Formula & Case & Method & Remark & Result \\
\hline
otherwise H-covered Si(111) & band of the bend of SiH bonded to three Si (4 modes per cell) at the reacting site after the step SiHCl3(g) → SiHCl2* + Cl* (at two neighbouring top atoms (bare Si and bare Si)), 1.2 nm² cell & PBEsol & not checked against measurements; the product may have lower forms; rough, from few k-points & infrared intensity (per cell, summed over both in-plane directions) 1200 km/mol \\
amorphous phase of In-Ga-Zn-O with 3:1:1 cation stoichiometry & H atom (neighbours Zn at 1.62 Å (which has 3 O), In at 2.00 Å (5 O); nearest O at 2.62 and 2.86 Å) at an O vacancy holding one H (charge 0; as H on metal; the missing O was bonded to 2 In and 2 Zn; nearest metals Zn at 1.8 Å, In at 2.1 Å, Zn at 2.5 Å, In at 2.5 Å and Zn at 3.7 Å) & LAK on r²SCAN geometries & not checked against measurements; a learned potential made the glass; it may ionize in a larger cell; this form is never the stable one in HSE06 & isotropic ¹H hyperfine coupling 24.6 MHz; principal ¹H hyperfine value (smallest in size) 22.4 MHz; principal ¹H hyperfine value (middle in size) 22.9 MHz; principal ¹H hyperfine value (largest in size) 28.5 MHz \\
clean Y₂O₃(111) surface of the bixbyite phase & reaction Y* + 3 Htfac(g) → Y vacancy holding 3 H + Y(tfac)3(g) (tfac = trifluoroacetylacetonate) at a top Y atom (originally bonded to 5 O), surface unit cell of 1.94 nm² & rev-vdW-DF2//r²SCAN+rVV10 & r2SCAN+rVV10 missed its lab check on which materials etch & overall reaction energy per atom removed -1.63 eV \\
N dangling bond (backed by two Si and one Ga) near the interface of Si₃N₄ on the polar faces of Al₀.₂₅Ga₀.₇₅N & 1.3 Å into the amorphous Si3N4 from interface 1, the metal face, (0001), of Al0.25Ga0.75N against Si3N4, Fermi level at the VBM of Al0.25Ga0.75N, against H2 molecules & r²SCAN & one site in one model; the carrier is trapped on other atoms nearby; not checked against measurements & formation energy from the H-passivated site (charge 0) 2.03 eV \\
ZrO₂:Nd (Pca2₁, 6.25% cation-site substitution, 1.56% of O sites vacant for charge balance) & ε = 0% (biaxial), (001) film, Zr₃₀Nd₂O₆₃ SQS supercell, uniform P reversal, spacer and polar layers trading places & PBEsol & the same calculation in r2SCAN+rVV10 missed its lab check; real films switch at far lower fields & intrinsic coercive field from the path's steepest slope (forward) 7.8 MV/cm; intrinsic coercive field from the path's steepest slope (backward) 2.9 MV/cm \\
monoclinic HfO₂ (011) twin boundary, La on Hf site & Hf-site substitution at 3.0 Å from the boundary plane, charge -1, 1.13 nm² per solute atom & r²SCAN & not checked against measurements; no finite-size charge correction; the two grains differ in potential & segregation energy from a substitutional site in bulk HfO2 (negative if bound) -0.71 eV \\
gas-phase protolysis SiCl(CH3)3 + CH3C(O)OH → Si(CH3)3(OC(CH3)(O)) + HCl & - & r²SCAN-D4//ωB97X-D3(BJ) & - & reaction enthalpy at 298 K 7.8 kJ/mol \\
transition state of the gas-phase ligand exchange Cu(hfac)(vtms) + BH3 → CuH(vtms) + BH2OC(CF3)(CHC(CF3)(O)) & singlet path, step 2 of 2; hfac: hexafluoroacetylacetonate, vtms: vinyltrimethylsilane, SiC5H12 & ωB97X-D3(BJ) & - & B-O distance (bond that the reaction forms) 1.49 Å; B-O Mayer bond order (bond that the reaction forms) 0.88 \\